DFT results

## first saddle point on the pathway for aqueous-phase Si–N cleavage by H3PO4 in a Si(NH2)2F–N(SiH3)2 cluster representing silicon nitride, 3 further explicit waters, etchant at 1 mol/L, associative path; at this point: Si-O forms
ωB97M-V/SMD//B3LYP-D4 results
Si-N Wiberg bond order (bond to the leaving group): 0.77
intrinsic atomic orbital charge on the central Si: 1.83 e
intrinsic atomic orbital charge on the leaving N: -1.33 e
Si-O Wiberg bond order (forming bond): 0.16

## first saddle point on the pathway for aqueous-phase Si–N cleavage by H3PO4 in a Si(OH)3–N(SiH3)2 cluster representing silicon nitride, 3 further explicit waters, etchant at 1 mol/L, associative path; at this point: Si-O forms
ωB97M-V/SMD//B3LYP-D4 results
Si-N Wiberg bond order (bond to the leaving group): 0.51
intrinsic atomic orbital charge on the central Si: 1.86 e
intrinsic atomic orbital charge on the leaving N: -1.09 e
Si-O Wiberg bond order (forming bond): 0.18

## first transition state in the aqueous cleavage of the Si-N bond of Si(OPO(OH)2)(OH)2-NHSiH3 (a cluster model of nitride in phosphoric acid) by acid hydrolysis with H3O⁺, 3 further explicit waters, etchant at 1 mol/L, associative path; at this point: Si-O forms
ωB97M-V/SMD//B3LYP-D4 results
Si-N Wiberg bond order (bond to the leaving group): 0.54
intrinsic atomic orbital charge on the central Si: 1.90 e
intrinsic atomic orbital charge on the leaving N: -0.96 e
Si-O Wiberg bond order (forming bond): 0.21

## the intermediate in the aqueous cleavage of the Si-N bond of SiH(OH)2-NHSiH3 (a cluster model of silicon nitride) by H3PO4, 3 further explicit waters, etchant at 1 mol/L, associative path; at this point: adduct
ωB97M-V/SMD//B3LYP-D4 results
Si-N Wiberg bond order (bond to the leaving group): 0.39
intrinsic atomic orbital charge on the central Si: 1.60 e
intrinsic atomic orbital charge on the leaving N: -0.94 e

## the third intermediate in the aqueous cleavage of the Si-N bond of Si(NH2)3-NH2 (a cluster model of silicon nitride) by HO2⁻ (keeping its O-O bond), 3 further explicit waters, etchant at 1 mol/L, associative path; at this point: adduct
ωB97M-V/SMD//B3LYP-D4 results
Si-N Wiberg bond order (bond to the leaving group): 0.34
intrinsic atomic orbital charge on the central Si: 1.71 e
intrinsic atomic orbital charge on the leaving N: -0.77 e
Si-O Wiberg bond order (new bond): 0.58

## second intermediate that forms as water, with the help of H2SO4, splits the Si–N bond of the silicon nitride model cluster Si(NH2)3-NHSiH3 in aqueous solution, 3 further explicit waters, etchant at 1 mol/L, its parts already together, associative path; at this point: adduct
ωB97M-V/SMD//B3LYP-D4 results
Si-N Wiberg bond order (bond to the leaving group): 0.78
intrinsic atomic orbital charge on the central Si: 1.74 e
intrinsic atomic orbital charge on the leaving N: -1.18 e
Si-O Wiberg bond order (new bond): 0.71

## sixth transition state in the aqueous cleavage of the Si-N bond of Si(NH2)3-NHSiH3 (a cluster model of silicon nitride) by H2SO4, 3 further explicit waters, etchant at 1 mol/L, its parts already together, associative path; at this point: H transfer
ωB97M-V/SMD//B3LYP-D4 results
Si-N Wiberg bond order (bond to the leaving group): 0.47
intrinsic atomic orbital charge on the central Si: 1.71 e
intrinsic atomic orbital charge on the leaving N: -0.93 e

## first intermediate in the aqueous cleavage of the Si-N bond of Si(NH2)2(OH)-NHSiH3 (a cluster model of silicon nitride) by HF with acetic acid, 3 further explicit waters, etchant at 1 mol/L, its parts already together, associative path; at this point: adduct
ωB97M-V/SMD//B3LYP-D4 results
Si-N Wiberg bond order (bond to the leaving group): 0.78
intrinsic atomic orbital charge on the central Si: 1.82 e
intrinsic atomic orbital charge on the leaving N: -1.18 e
Si-F Wiberg bond order (new bond): 0.48